Calculated properties

In the lab, bulk CuTa2O6 (phase not stated) shows a band gap of 2.4 eV. According to HSE06, the (100) surface of CuTa2O6 (Imm2) (8.5 Å film) has a calculated E_gap of 2.89 eV.
At the PBEsol level, AgZn2GaO4 (silver zinc gallium oxide) (I-42m) shows a bulk elastic modulus of 134 GPa.
According to HLE16, the (100) surface of NiTa2O6 (P42/mnm) (9.5 Å film) has a net spin moment of 0.22 μB per atom.
At the PBEsol level, a (110) surface slab of BaZn intermetallic (~11 Å thick, outermost Ba replaced by La) shows a mean nearest-neighbour (NN) spacing of 3.185 Å, a thickness d from the bottommost to the topmost atom of 7.979 Å and a shortest interatomic distance between a substituted site and the remainder of the film of 3.025 Å.
At the PBEsol+SOC level, a (110) slab of IrRhCoAl3 intermetallic (P4mm) (slab thickness = 4.2 Å) (remark: doubtful) shows a N(E) within ~0.2 eV of E_F of 1.010 states/eV per atom.
At the PBEsol level, a neutral Co-on-Ta antisite (CoTa) in Ti2Ta2Co intermetallic (I4/mmm) (25-atom cell, μ_i = μ_i(pure element)) shows a formation energy E_f of -0.66 eV.
According to PET-MAD-S 1.6 (machine-learned potential), Zr4IrPt7Ag4 intermetallic (Immm) (intermediate pair) has a pair interaction energy E_int (negative values indicate attraction) of 0.043 eV.
At the BEEF-vdW level, LaNi2AsN (Cmcm) shows a N(E) within ~0.4 eV of E_F of 0.701 states/eV per atom.